Task: estimate the HSE06 hybrid DFT result for Li2Zn4O5 in Pnnm.
Answer: computed minimum vertical gap between the valence and conduction bands 2.94 eV

Task: estimate the r2SCAN meta-GGA result for the Fe8Co7Pd (100) surface in Pm-3m.
Answer: E_surf 2.60 J/m²

Q: What does r2SCAN+rVV10 give for Tl2MgSnTe4 in I-42m?
A: The shear modulus is 15 GPa and the tensile modulus is 37 GPa.

Q: What does a thermal average over PBEsol's bands (fitted to HSE06's, with spin-orbit coupling) give for CdBeTe2 in P-4m2 (carriers: holes)?
A: The hole conductivity effective mass (HSE06 bands) is 0.323 m₀.

Task: estimate the r2SCAN meta-GGA result for Ti6Fe7 in I4/mmm.
Answer: shear modulus 100 GPa and tensile modulus 251 GPa

Q: What does r2SCAN+rVV10 give for the BiMgGaS4 (100) surface in P4/nnc?
A: The ionization potential (IP) is 6.81 eV.

Task: estimate the r2SCAN meta-GGA result for Dy2Ni2Sb in P4/mbm.
Answer: ρ 9.60 g/cm³ and D(EF) 0.615 per eV per atom

Task: estimate the r2SCAN meta-GGA result for TiWRe2 in Fm-3m.
Answer: K0 305 GPa

Q: What does r2SCAN meta-GGA give for Ba3Ti2O7 in Fmm2?
A: The shear modulus is 53 GPa and the tensile modulus is 135 GPa.

Task: estimate the r2SCAN meta-GGA result for Ni3BeB2 in Fmm2.
Answer: net spin moment 0.00 μB/atom

Task: estimate the r2SCAN+U result for Co4Mn5O10 in Cc.
Answer: K0 143 GPa

Q: What does r2SCAN meta-GGA give for K2NaAsSeS3 in Cm?
A: The E_f is -0.98 eV atom⁻¹.

Q: What does r2SCAN+U give for Cu3Ga2VO6 in P63/mcm?
A: The net spin moment is 0.00 μB/atom.

Q: What does r2SCAN+rVV10 give for RbPrSe4 in C2?
A: The shear modulus is 14 GPa and the tensile modulus is 36 GPa.

Task: estimate the r2SCAN+rVV10 result for WMoS4 in Pmma.
Answer: net spin moment 0.00 μB/atom

Task: estimate the HSE06 hybrid DFT result for ZnBeS2 in P-4m2 (temperature: 300).
Answer: lattice part of the thermal conductivity parallel to c at 300 K (Boltzmann transport theory, HSE06 hybrid DFT) 21.12 W/m-K